Simulation summary

Task: estimate the binary-encounter-Bethe (BEB) theory on Hartree-Fock orbitals with an ωB97M-V threshold result for gaseous NbCl4(NCO) (name: tetrachloro(isocyanato)niobium) (remark: not checked against measurements; Hartree-Fock's electronic state may differ from DFT's).
Answer: total electron-impact ionization cross section at 12 eV 0.193 Å², total electron-impact ionization cross section at 15 eV 1.51 Å², total electron-impact ionization cross section at 20 eV 5.76 Å², total electron-impact ionization cross section at 30 eV 12.1 Å², total electron-impact ionization cross section at 50 eV 17.5 Å² and total electron-impact ionization cross section at 70 eV 18.9 Å²

Q: What does binary-encounter-Bethe (BEB) theory on Hartree-Fock orbitals with an ωB97M-V threshold give for gaseous MgBr(OH) (name: bromo(hydroxo)magnesium) (remark: not checked against measurements)?
A: The total electron-impact ionization cross section at 12 eV is 0.427 Å², the total electron-impact ionization cross section at 15 eV is 1.92 Å², the total electron-impact ionization cross section at 20 eV is 4.07 Å², the total electron-impact ionization cross section at 30 eV is 6.58 Å², the total electron-impact ionization cross section at 50 eV is 8.30 Å² and the total electron-impact ionization cross section at 70 eV is 8.47 Å².

Q: What does binary-encounter-Bethe (BEB) theory on Hartree-Fock orbitals with an ωB97M-V threshold give for gaseous OsOF2 (name: difluorooxoosmium) (remark: not checked against measurements; Hartree-Fock's electronic state may differ from DFT's)?
A: The total electron-impact ionization cross section at 12 eV is 0.186 Å², the total electron-impact ionization cross section at 15 eV is 0.599 Å², the total electron-impact ionization cross section at 20 eV is 1.54 Å², the total electron-impact ionization cross section at 30 eV is 3.86 Å², the total electron-impact ionization cross section at 50 eV is 6.18 Å² and the total electron-impact ionization cross section at 70 eV is 7.08 Å².

Q: What does binary-encounter-Bethe (BEB) theory on Hartree-Fock orbitals with an ωB97M-V threshold give for gaseous BCl2(O2CH) (name: dichloro(formato)borane) (remark: not checked against measurements)?
A: The total electron-impact ionization cross section at 12 eV is 0.0511 Å², the total electron-impact ionization cross section at 15 eV is 0.763 Å², the total electron-impact ionization cross section at 20 eV is 2.95 Å², the total electron-impact ionization cross section at 30 eV is 6.65 Å², the total electron-impact ionization cross section at 50 eV is 10.2 Å² and the total electron-impact ionization cross section at 70 eV is 11.2 Å².

Task: estimate the binary-encounter-Bethe (BEB) theory on Hartree-Fock orbitals with an ωB97M-V threshold result for gaseous WO3 (name: tungsten trioxide) (remark: not checked against measurements; Hartree-Fock's electronic state may differ from DFT's).
Answer: total electron-impact ionization cross section at 12 eV 0.108 Å², total electron-impact ionization cross section at 15 eV 0.772 Å², total electron-impact ionization cross section at 20 eV 2.42 Å², total electron-impact ionization cross section at 30 eV 5.00 Å², total electron-impact ionization cross section at 50 eV 7.37 Å² and total electron-impact ionization cross section at 70 eV 8.19 Å²

Task: estimate the binary-encounter-Bethe (BEB) theory on Hartree-Fock orbitals with an ωB97M-V threshold result for gaseous HfCl3(NCO) (name: trichloro(isocyanato)hafnium) (remark: not checked against measurements; Hartree-Fock's electronic state may differ from DFT's).
Answer: total electron-impact ionization cross section at 12 eV 0.0796 Å², total electron-impact ionization cross section at 15 eV 1.23 Å², total electron-impact ionization cross section at 20 eV 4.89 Å², total electron-impact ionization cross section at 30 eV 10.2 Å², total electron-impact ionization cross section at 50 eV 14.7 Å² and total electron-impact ionization cross section at 70 eV 15.9 Å²

Q: What does binary-encounter-Bethe (BEB) theory on Hartree-Fock orbitals with an ωB97M-V threshold give for gaseous CuF(OH) (name: fluoro(hydroxo)copper) (remark: not checked against measurements; Hartree-Fock's electronic state may differ from DFT's)?
A: The total electron-impact ionization cross section at 12 eV is 0.0363 Å², the total electron-impact ionization cross section at 15 eV is 0.276 Å², the total electron-impact ionization cross section at 20 eV is 1.11 Å², the total electron-impact ionization cross section at 30 eV is 2.72 Å², the total electron-impact ionization cross section at 50 eV is 4.45 Å² and the total electron-impact ionization cross section at 70 eV is 5.18 Å².

Q: What does binary-encounter-Bethe (BEB) theory on Hartree-Fock orbitals with an ωB97M-V threshold give for gaseous AsCl2Br (name: bromodichloroarsine) (remark: not checked against measurements)?
A: The total electron-impact ionization cross section at 12 eV is 0.273 Å², the total electron-impact ionization cross section at 15 eV is 1.87 Å², the total electron-impact ionization cross section at 20 eV is 5.29 Å², the total electron-impact ionization cross section at 30 eV is 9.56 Å², the total electron-impact ionization cross section at 50 eV is 12.8 Å² and the total electron-impact ionization cross section at 70 eV is 13.2 Å².

Q: What does binary-encounter-Bethe (BEB) theory on Hartree-Fock orbitals with an ωB97M-V threshold give for gaseous SiCl2Br2 (name: dibromodichlorosilane) (remark: not checked against measurements)?
A: The total electron-impact ionization cross section at 12 eV is 0.156 Å², the total electron-impact ionization cross section at 15 eV is 1.90 Å², the total electron-impact ionization cross section at 20 eV is 5.90 Å², the total electron-impact ionization cross section at 30 eV is 11.1 Å², the total electron-impact ionization cross section at 50 eV is 15.1 Å² and the total electron-impact ionization cross section at 70 eV is 15.6 Å².

Task: estimate the binary-encounter-Bethe (BEB) theory on Hartree-Fock orbitals with an ωB97M-V threshold result for gaseous TiCl(OMe)3 (name: chlorotrimethoxotitanium) (remark: not checked against measurements; Hartree-Fock's electronic state may differ from DFT's).
Answer: total electron-impact ionization cross section at 12 eV 0.403 Å², total electron-impact ionization cross section at 15 eV 1.96 Å², total electron-impact ionization cross section at 20 eV 5.55 Å², total electron-impact ionization cross section at 30 eV 11.5 Å², total electron-impact ionization cross section at 50 eV 17.0 Å² and total electron-impact ionization cross section at 70 eV 18.5 Å²

Q: What does binary-encounter-Bethe (BEB) theory on Hartree-Fock orbitals with an ωB97M-V threshold give for gaseous SiFBr3 (name: tribromofluorosilane) (remark: not checked against measurements)?
A: The total electron-impact ionization cross section at 12 eV is 0.149 Å², the total electron-impact ionization cross section at 15 eV is 1.93 Å², the total electron-impact ionization cross section at 20 eV is 5.38 Å², the total electron-impact ionization cross section at 30 eV is 9.92 Å², the total electron-impact ionization cross section at 50 eV is 13.4 Å² and the total electron-impact ionization cross section at 70 eV is 14.0 Å².

Q: What does binary-encounter-Bethe (BEB) theory on Hartree-Fock orbitals with an ωB97M-V threshold give for gaseous Si(tBu)Cl3 (name: (tert-butyl)trichlorosilane) (remark: not checked against measurements)?
A: The total electron-impact ionization cross section at 12 eV is 0.201 Å², the total electron-impact ionization cross section at 15 eV is 1.76 Å², the total electron-impact ionization cross section at 20 eV is 6.74 Å², the total electron-impact ionization cross section at 30 eV is 14.1 Å², the total electron-impact ionization cross section at 50 eV is 20.3 Å² and the total electron-impact ionization cross section at 70 eV is 21.5 Å².

Task: estimate the binary-encounter-Bethe (BEB) theory on Hartree-Fock orbitals with an ωB97M-V threshold result for gaseous SbOBr (name: bromooxoantimony) (remark: not checked against measurements).
Answer: total electron-impact ionization cross section at 12 eV 0.370 Å², total electron-impact ionization cross section at 15 eV 1.71 Å², total electron-impact ionization cross section at 20 eV 3.94 Å², total electron-impact ionization cross section at 30 eV 6.79 Å², total electron-impact ionization cross section at 50 eV 8.91 Å² and total electron-impact ionization cross section at 70 eV 9.24 Å²

Q: What does binary-encounter-Bethe (BEB) theory on Hartree-Fock orbitals with an ωB97M-V threshold give for gaseous PbF2 (name: lead difluoride) (remark: not checked against measurements; too low, as an outer core shell is left out)?
A: The total electron-impact ionization cross section at 12 eV is 0.0260 Å², the total electron-impact ionization cross section at 15 eV is 0.262 Å², the total electron-impact ionization cross section at 20 eV is 1.24 Å², the total electron-impact ionization cross section at 30 eV is 2.94 Å², the total electron-impact ionization cross section at 50 eV is 4.53 Å² and the total electron-impact ionization cross section at 70 eV is 5.11 Å².

Task: estimate the binary-encounter-Bethe (BEB) theory on Hartree-Fock orbitals with an ωB97M-V threshold result for gaseous SiFClBr2 (name: dibromochlorofluorosilane) (remark: not checked against measurements).
Answer: total electron-impact ionization cross section at 12 eV 0.112 Å², total electron-impact ionization cross section at 15 eV 1.50 Å², total electron-impact ionization cross section at 20 eV 4.65 Å², total electron-impact ionization cross section at 30 eV 8.98 Å², total electron-impact ionization cross section at 50 eV 12.5 Å² and total electron-impact ionization cross section at 70 eV 13.2 Å²

Task: estimate the binary-encounter-Bethe (BEB) theory on Hartree-Fock orbitals with an ωB97M-V threshold result for gaseous ScCl2(OEt) (name: dichloro(ethoxo)scandium) (remark: not checked against measurements; Hartree-Fock's electronic state may differ from DFT's).
Answer: total electron-impact ionization cross section at 12 eV 0.153 Å², total electron-impact ionization cross section at 15 eV 1.79 Å², total electron-impact ionization cross section at 20 eV 5.49 Å², total electron-impact ionization cross section at 30 eV 10.6 Å², total electron-impact ionization cross section at 50 eV 14.9 Å² and total electron-impact ionization cross section at 70 eV 15.9 Å²

Q: What does binary-encounter-Bethe (BEB) theory on Hartree-Fock orbitals with an ωB97M-V threshold give for gaseous Ta(SiH3)F4 (name: tetrafluoro(silyl)tantalum) (remark: not checked against measurements; Hartree-Fock's electronic state may differ from DFT's)?
A: The total electron-impact ionization cross section at 12 eV is 0.169 Å², the total electron-impact ionization cross section at 15 eV is 0.749 Å², the total electron-impact ionization cross section at 20 eV is 2.29 Å², the total electron-impact ionization cross section at 30 eV is 5.91 Å², the total electron-impact ionization cross section at 50 eV is 9.22 Å² and the total electron-impact ionization cross section at 70 eV is 10.4 Å².

Task: estimate the binary-encounter-Bethe (BEB) theory on Hartree-Fock orbitals with an ωB97M-V threshold result for gaseous BBr3(CO) (name: tribromo(carbonyl)boron) (remark: not checked against measurements).
Answer: total electron-impact ionization cross section at 12 eV 0.516 Å², total electron-impact ionization cross section at 15 eV 2.81 Å², total electron-impact ionization cross section at 20 eV 6.54 Å², total electron-impact ionization cross section at 30 eV 11.3 Å², total electron-impact ionization cross section at 50 eV 15.0 Å² and total electron-impact ionization cross section at 70 eV 15.5 Å²

Task: estimate the binary-encounter-Bethe (BEB) theory on Hartree-Fock orbitals with an ωB97M-V threshold result for gaseous NHBr (name: bromohydridonitrogen) (remark: not checked against measurements).
Answer: total electron-impact ionization cross section at 12 eV 0.196 Å², total electron-impact ionization cross section at 15 eV 0.940 Å², total electron-impact ionization cross section at 20 eV 2.29 Å², total electron-impact ionization cross section at 30 eV 4.11 Å², total electron-impact ionization cross section at 50 eV 5.57 Å² and total electron-impact ionization cross section at 70 eV 5.84 Å²

Task: estimate the binary-encounter-Bethe (BEB) theory on Hartree-Fock orbitals with an ωB97M-V threshold result for gaseous MoO2Cl2(AsH3) (name: (arsine)dichlorodioxomolybdenum) (remark: not checked against measurements; Hartree-Fock's electronic state may differ from DFT's).
Answer: total electron-impact ionization cross section at 12 eV 0.240 Å², total electron-impact ionization cross section at 15 eV 1.31 Å², total electron-impact ionization cross section at 20 eV 4.99 Å², total electron-impact ionization cross section at 30 eV 10.3 Å², total electron-impact ionization cross section at 50 eV 14.9 Å² and total electron-impact ionization cross section at 70 eV 16.1 Å²

Task: estimate the binary-encounter-Bethe (BEB) theory on Hartree-Fock orbitals with an ωB97M-V threshold result for gaseous Zn(OH)2 (name: dihydroxozinc) (remark: not checked against measurements).
Answer: total electron-impact ionization cross section at 12 eV 0.0942 Å², total electron-impact ionization cross section at 15 eV 0.638 Å², total electron-impact ionization cross section at 20 eV 1.78 Å², total electron-impact ionization cross section at 30 eV 3.63 Å², total electron-impact ionization cross section at 50 eV 5.52 Å² and total electron-impact ionization cross section at 70 eV 6.24 Å²

Task: estimate the binary-encounter-Bethe (BEB) theory on Hartree-Fock orbitals with an ωB97M-V threshold result for gaseous VOBr3 (name: tribromooxovanadium) (remark: not checked against measurements; Hartree-Fock's electronic state may differ from DFT's).
Answer: total electron-impact ionization cross section at 12 eV 0.220 Å², total electron-impact ionization cross section at 15 eV 2.00 Å², total electron-impact ionization cross section at 20 eV 5.73 Å², total electron-impact ionization cross section at 30 eV 10.5 Å², total electron-impact ionization cross section at 50 eV 14.1 Å² and total electron-impact ionization cross section at 70 eV 14.7 Å²

Q: What does binary-encounter-Bethe (BEB) theory on Hartree-Fock orbitals with an ωB97M-V threshold give for gaseous CH2=CF (name: 1-fluorovinyl radical) (remark: not checked against measurements; its ionization threshold is unsure)?
A: The total electron-impact ionization cross section at 12 eV is 0.135 Å², the total electron-impact ionization cross section at 15 eV is 0.525 Å², the total electron-impact ionization cross section at 20 eV is 1.26 Å², the total electron-impact ionization cross section at 30 eV is 2.80 Å², the total electron-impact ionization cross section at 50 eV is 4.35 Å² and the total electron-impact ionization cross section at 70 eV is 4.86 Å².

Q: What does binary-encounter-Bethe (BEB) theory on Hartree-Fock orbitals with an ωB97M-V threshold give for gaseous MoH6 (name: molybdenum hexahydride) (remark: not checked against measurements; Hartree-Fock's electronic state may differ from DFT's)?
A: The total electron-impact ionization cross section at 12 eV is 0.292 Å², the total electron-impact ionization cross section at 15 eV is 1.54 Å², the total electron-impact ionization cross section at 20 eV is 3.79 Å², the total electron-impact ionization cross section at 30 eV is 6.45 Å², the total electron-impact ionization cross section at 50 eV is 8.10 Å² and the total electron-impact ionization cross section at 70 eV is 8.30 Å².

Task: estimate the binary-encounter-Bethe (BEB) theory on Hartree-Fock orbitals with an ωB97M-V threshold result for gaseous AlCl2(OH) (name: dichloro(hydroxo)aluminium) (remark: not checked against measurements).
Answer: total electron-impact ionization cross section at 12 eV 0.00958 Å², total electron-impact ionization cross section at 15 eV 0.821 Å², total electron-impact ionization cross section at 20 eV 3.24 Å², total electron-impact ionization cross section at 30 eV 6.55 Å², total electron-impact ionization cross section at 50 eV 9.34 Å² and total electron-impact ionization cross section at 70 eV 9.95 Å²

Task: estimate the binary-encounter-Bethe (BEB) theory on Hartree-Fock orbitals with an ωB97M-V threshold result for gaseous SnH(OMe)3 (name: hydridotrimethoxotin) (remark: not checked against measurements).
Answer: total electron-impact ionization cross section at 12 eV 0.201 Å², total electron-impact ionization cross section at 15 eV 1.36 Å², total electron-impact ionization cross section at 20 eV 4.43 Å², total electron-impact ionization cross section at 30 eV 9.75 Å², total electron-impact ionization cross section at 50 eV 14.6 Å² and total electron-impact ionization cross section at 70 eV 16.0 Å²

Q: What does binary-encounter-Bethe (BEB) theory on Hartree-Fock orbitals with an ωB97M-V threshold give for gaseous MnO2Cl (name: chlorodioxomanganese) (remark: not checked against measurements; its ionization threshold is unsure; Hartree-Fock's electronic state may differ from DFT's; a ground state's spin is unsure)?
A: The total electron-impact ionization cross section at 12 eV is 0.0585 Å², the total electron-impact ionization cross section at 15 eV is 0.672 Å², the total electron-impact ionization cross section at 20 eV is 2.17 Å², the total electron-impact ionization cross section at 30 eV is 4.63 Å², the total electron-impact ionization cross section at 50 eV is 6.97 Å² and the total electron-impact ionization cross section at 70 eV is 7.72 Å².

Task: estimate the binary-encounter-Bethe (BEB) theory on Hartree-Fock orbitals with an ωB97M-V threshold result for gaseous ScFCl2 (name: dichlorofluoroscandium) (remark: not checked against measurements; Hartree-Fock's electronic state may differ from DFT's).
Answer: total electron-impact ionization cross section at 12 eV 0.0169 Å², total electron-impact ionization cross section at 15 eV 1.00 Å², total electron-impact ionization cross section at 20 eV 3.38 Å², total electron-impact ionization cross section at 30 eV 6.58 Å², total electron-impact ionization cross section at 50 eV 9.21 Å² and total electron-impact ionization cross section at 70 eV 9.88 Å²

Task: estimate the binary-encounter-Bethe (BEB) theory on Hartree-Fock orbitals with an ωB97M-V threshold result for gaseous NbO2(OH) (name: hydroxodioxoniobium) (remark: not checked against measurements; Hartree-Fock's electronic state may differ from DFT's).
Answer: total electron-impact ionization cross section at 12 eV 0.103 Å², total electron-impact ionization cross section at 15 eV 0.654 Å², total electron-impact ionization cross section at 20 eV 2.38 Å², total electron-impact ionization cross section at 30 eV 4.96 Å², total electron-impact ionization cross section at 50 eV 7.37 Å² and total electron-impact ionization cross section at 70 eV 8.26 Å²

Q: What does binary-encounter-Bethe (BEB) theory on Hartree-Fock orbitals with an ωB97M-V threshold give for gaseous RuO2(OH)2 (name: dihydroxodioxoruthenium) (remark: not checked against measurements; its ionization threshold is unsure; Hartree-Fock's electronic state may differ from DFT's)?
A: The total electron-impact ionization cross section at 12 eV is 0.0867 Å², the total electron-impact ionization cross section at 15 eV is 0.409 Å², the total electron-impact ionization cross section at 20 eV is 1.88 Å², the total electron-impact ionization cross section at 30 eV is 4.91 Å², the total electron-impact ionization cross section at 50 eV is 8.00 Å² and the total electron-impact ionization cross section at 70 eV is 9.17 Å².

Task: estimate the binary-encounter-Bethe (BEB) theory on Hartree-Fock orbitals with an ωB97M-V threshold result for gaseous GeHMe3 (name: trimethylgermane) (remark: not checked against measurements).
Answer: total electron-impact ionization cross section at 12 eV 0.479 Å², total electron-impact ionization cross section at 15 eV 1.67 Å², total electron-impact ionization cross section at 20 eV 4.82 Å², total electron-impact ionization cross section at 30 eV 9.13 Å², total electron-impact ionization cross section at 50 eV 12.4 Å² and total electron-impact ionization cross section at 70 eV 12.9 Å²

Task: estimate the binary-encounter-Bethe (BEB) theory on Hartree-Fock orbitals with an ωB97M-V threshold result for gaseous C3H8 (name: propane) (remark: not checked against measurements; its ionization threshold is unsure).
Answer: total electron-impact ionization cross section at 12 eV 0.0250 Å², total electron-impact ionization cross section at 15 eV 0.649 Å², total electron-impact ionization cross section at 20 eV 2.56 Å², total electron-impact ionization cross section at 30 eV 5.48 Å², total electron-impact ionization cross section at 50 eV 7.97 Å² and total electron-impact ionization cross section at 70 eV 8.51 Å²